Calculated properties

| Compound | Space group | System | Method | Remark | Result |
|---|---|---|---|---|---|
| the reaction Si(CH3)2(OH)* → Si(CH3)(OH)* + CH3* on W(110) | - | - | harmonic transition-state theory on optB88-vdW//rev-vdW-DF2 | the same calculation in rev-vdW-DF2 missed its lab check on barriers | log10 k_fwd (s⁻¹) at 200 °C 6.8; log10 k_fwd (s⁻¹) at 300 °C 7.8; log10 k_fwd (s⁻¹) at 400 °C 8.6; lg(k_rev/s⁻¹) at 300 °C, site-normalised, unit coverages 4.8 |
| tetragonal Al3 Hf1 | I4/mmm | randomly distributed substitutional Hf on Al sites, DO22 structure, 6.2 defects/100 lattice sites = 8% of Al positions, stationary atoms, avg. over all directions | LDA + Kubo-Greenwood on PBEsol geometries | not checked against measurements; spin-orbit coupling, which is left out, would probably raise it | electrical resistivity in the T → 0 limit 145 μΩ-cm; residual electrical resistivity normalized by defect concentration 23 μΩ cm per % of sites |
| aqueous cleavage of the Ge-N bond of Ge(OH)3-NHGeH3 (a cluster model of germanium oxynitride) by H3PO4 | - | 3 additional explicit H₂O, etchant at 1 mol L⁻¹, associative reaction path | ωB97M-V/SMD//B3LYP-D4 | this method missed its lab check | ΔG‡ component at 25 °C from the electronic energy in vacuum 7.4 kJ/mol; continuum solvation component of the Gibbs free energy barrier at 25 °C 47.6 kJ/mol; ΔZPE‡ at 25 °C -8.4 kJ/mol; thermal correction to ΔH‡ at 25 °C (ZPE not included) 0.6 kJ/mol; entropy term (-TΔS) of the free energy barrier at 25 °C -2.6 kJ/mol |
| EI fragmentation of gaseous Mo(NH3) to Mo⁺ (Mo(NH3) + e⁻ → Mo⁺ + NH3 + 2e⁻) | - | - | PBE0-D3(BJ)//ωB97X-D3(BJ) | not checked against measurements; a ground state's spin is unsure | reaction threshold energy from thermochemistry at 0 K 7.43 eV |
| α-cristobalite SiO2(101) with 4.9 single silanols per nm² | - | band of the twist of SiH2 bonded to two O (one mode per cell) at the reacting site after the step O-SiH2I* + H2O → O-SiH2(OH)* + HI (earlier: SiH2I2 binds at O-H and loses I as HI), 1.6 nm² cell | rev-vdW-DF2 | such values missed their lab check in r2SCAN+rVV10; the product may have lower forms | harmonic vibrational frequency 746 1/cm |
| gas-phase reaction ZnMe(iPr) → ZnHMe + propene | - | - | ωB97M-V//PBE0-D3(BJ) | not checked against measurements | HTS − H_reactants at 298 K, single step 192.1 kJ/mol; activation Gibbs energy ΔG‡ at 298 K and 1 bar for a single step 192 kJ/mol; activation Gibbs energy ΔG‡ at 500 K and 1 bar for a single step 191 kJ/mol; activation Gibbs energy ΔG‡ at 700 K and 1 bar for a single step 191 kJ/mol |
| a-In–Ga–Zn–O with cation ratio In:Ga:Zn = 4:1:1 | - | Ga atom (bonded to 4 O; 3.94 Å from the defect) at an O vacancy holding two H (charge +2; as one H on metal and a hydroxyl; the missing O was bonded to 3 In and 1 Ga; nearest metals In at 2.2 Å, In at 2.2 Å, In at 2.3 Å, Ga at 2.4 Å and In at 3.1 Å) | DFT (r2SCAN) | such values missed their lab check; a learned potential made the glass | C_Q (e²qQ/h) of ⁷¹Ga 12.9 MHz; quadrupolar asymmetry 0.73 |
| interstitially dissolved O at the 53° asymmetric (12 -10 -2 3)/(-4 -6 10 13) grain boundary of hcp Ru | - | 161 sites prescreened with a machine-learned potential, this one at rank 12 from the most stable, 0.77 solute atoms per square nanometre | DFT (r2SCAN) | not checked against measurements; it moved off that site as it relaxed | segregation energy relative to the most stable bulk Ru site (negative = bound) -2.50 eV |
| gaseous SiH3(iPr) | - | name: isopropylsilane | binary-encounter-Bethe (BEB) theory on Hartree-Fock orbitals with an ωB97M-V threshold | not checked against measurements | k_ion (Maxwellian electrons, kBT = 2 eV) 2e-16 m³/s; k_ion (Maxwellian electrons, kBT = 3 eV) 1.9e-15 m³/s; k_ion (Maxwellian electrons, kBT = 5 eV) 1.5e-14 m³/s; k_ion (Maxwellian electrons, kBT = 10 eV) 8.3e-14 m³/s |
| hexagonal GaN | - | point defect B(Ga), defect charge q = 0, n_def = 1 × 10^20 cm^-3, orientation-averaged | HSE06 (partly with r2SCAN force constants) + T-matrix and Boltzmann transport | the same calculation in r2SCAN missed its lab check; from a small supercell, whose images affect the defect strongly | phonon thermal conductivity at room temperature with mean free paths limited to 20 nm by boundary scattering 17.4 W/(m K); phonon thermal conductivity at room temperature with mean free paths limited to 100 nm by boundary scattering 41.0 W/(m K); phonon thermal conductivity at room temperature with mean free paths limited to 1000 nm by boundary scattering 87.0 W/(m K) |
| cubic diamond (C) | - | point defect In(C), defect charge +1, spin magnetic moment 2 μB | DFT-PBEsol | rough, as its spin state depends on the k-points | on-site force constant of In along the softest direction 33.3 eV/Å²; middle eigenvalue of the on-site force-constant matrix of In 33.3 eV/Å²; on-site force constant of In along the stiffest direction 47.2 eV/Å² |
| reaction Al(CH3)3* → Al(CH3)2* + CH3* on Al/Sc-terminated Al3Sc(111) precovered with 8.6 Cl per nm² | - | simulation cell of 1.16 nm² in the surface plane | rev-vdW-DF2 | - | Al-C separation at the saddle point for the dissociating bond 2.36 Å; ν_imag of the transition state (magnitude, slab frozen) 60 1/cm; Bader charge on the adsorbate in the transition state (net) -0.24 e; ZPE correction to Ea,fwd 0.04 eV |
| CHCC* dissociation to CH* and C2* on the silicon-terminated (021) surface of C49-phase TiSi2 (a < c < b setting) | - | - | harmonic transition-state theory on r2SCAN+rVV10//rev-vdW-DF2 | the same calculation in rev-vdW-DF2 missed its lab check on barriers | log10 k_fwd (s⁻¹) at 200 °C -4.3; log10 k_fwd (s⁻¹) at 300 °C -1.3; log10 k_fwd (s⁻¹) at 400 °C 0.8; lg(k_rev/s⁻¹) at 300 °C, site-normalised, unit coverages -1.2 |
| low-density non-crystalline InGaZnO4 (mass density 5.24 g/cm³) | - | O atom (bonded to 2 In and 1 Ga; 3.69 Å from the defect) at interstitial H (charge -1; as a hydroxyl; nearest metals Zn at 2.5 Å, In at 2.5 Å, In at 2.6 Å, Zn at 2.6 Å and In at 3.6 Å) | DFT (r2SCAN) | such values missed their lab check; a learned potential made the glass; metals trap two of the electrons, and in HSE06 such forms are almost never as stable as charge +1; includes a lasting rearrangement of the glass | oxygen-17 quadrupolar coupling C_Q 5.81 MHz; quadrupolar asymmetry 0.59 |
| gaseous ScCl3(PH3)⁺ | - | doublet, cation of: trichloro(phosphine)scandium | ωB97X-D3(BJ) | - | central atom–ligand distance d(Sc–Cl) 2.275 Å; distance between the scandium and phosphorus atoms 2.820 Å; Cl-Sc-Cl bond angle 108 degrees; smallest Cl–Sc–P valence angle 69 degrees; largest Cl–Sc–P bond angle 70 degrees |
| an isolated pair of neutral Cs and Pb atoms | - | lowest electronic state found, head-on collision, by centre-of-mass energy | scalar-relativistic MP2 | not checked against measurements; lacks spin-orbit coupling, which matters here | internuclear separation at closest approach for E = 1 eV 2.571 Å; internuclear separation at closest approach for E = 3 eV 2.335 Å; internuclear separation at closest approach for E = 10 eV 2.010 Å; internuclear separation at closest approach for E = 30 eV 1.690 Å; internuclear separation at closest approach for E = 100 eV 1.345 Å |
| hydroxyl-covered (0001) face of alpha-Al2O3 bearing 15.3 bridged OH groups per square nanometre | - | surface Al atom (bonded to 5 O; 1.4 Å below the adsorbate-free surface's top heavy atom) beside intact adsorbed AlMe, surface coverage 0.73 nm⁻² | r2SCAN+rVV10 | at best metastable, as a reacted form is lower; a bond of the surface opens | length of the shortest aluminum–oxygen bond 1.81 Å; length of the longest aluminum–oxygen bond 1.92 Å |
| AlF adlayer on the Al-terminated γ-TiAl(110) surface | - | simulation cell of 1.37 nm² in the surface plane | rev-vdW-DF2 | - | Φ at 0.7 adsorbates per nm² 4.63 eV; Bader net charge per adsorbed species (mean) at 0.7/nm² -0.29 e; Φ at 2.2 adsorbates per nm² 5.25 eV; Bader net charge per adsorbed species (mean) at 2.2/nm² -0.27 e; Φ at 4.4 adsorbates per nm² 4.83 eV; Φ at 8.8 adsorbates per nm² 4.36 eV |
| free pair of neutral vanadium and ruthenium atoms | - | b = 0 trajectory on the lowest electronic state found, as a function of relative translational energy | scalar-relativistic ωB97M-V | not checked against measurements | internuclear separation at closest approach for E = 1 eV 1.514 Å; internuclear separation at closest approach for E = 3 eV 1.462 Å; internuclear separation at closest approach for E = 10 eV 1.354 Å; internuclear separation at closest approach for E = 30 eV 1.203 Å; internuclear separation at closest approach for E = 100 eV 0.993 Å; internuclear separation at closest approach for E = 300 eV 0.795 Å |
| non-polar orthorhombic (Pbcn) HfO2 with Al on 6.25% of the cation sites, compensating vacancies on 1.56% of the O sites and uncompensated vacancies on 1.56% of the O sites | - | σ = 0, single SQS configuration, Hf30Al2O62 | r2SCAN+rVV10 | - | volume per cation site 35.60 Å^3 |
| Ag single atom + V_S(top) + V_S(bottom), nearest pair, in free-standing 1T-ZrS2 monolayer | - | - | RPBE on r2SCAN+rVV10 geometries | the same calculation in r2SCAN+rVV10 missed its lab check; the empty opening is metastable | binding energy at the global-minimum site with respect to the free atom, positive if bound 2.00 eV; ETS − E_free atom for penetration through the sheet -0.45 eV; lowest-energy-site energy with respect to an adatom on the pristine monolayer -1.13 eV; relative energy of the pass-through transition state (zero: adatom on pristine sheet) 0.43 eV |
| wurtzite ZnO | - | point defect Al(i) | r2SCAN with HSE06 band edges | a lower state may be missing; a further charge may be stable | most positive thermodynamically stable charge state 3 e; lowest thermodynamically stable charge state 2 e |
| wurtzite AlN | - | point defect Ni(Al) | hybrid DFT (HSE06) | - | shortest Ni–N bond length, q = -2 2.01 Å; magnitude of the Ni displacement from its lattice site for defect charge -2 0.28 Å |
| the 180° domain wall on (100) in tetragonal PbTi0.667Zr0.333O3 | - | one random arrangement of 180 sites | r2SCAN+rVV10 | - | mean bond length dav of Pb away from the domain wall 2.719 Å; mean bond length dav of Ti away from the domain wall 1.966 Å; mean bond length dav of Zr away from the domain wall 2.103 Å; avg. Pb bond length, DW region 2.812 Å; avg. Ti bond length, DW region 1.989 Å; avg. Zr bond length, DW region 2.103 Å |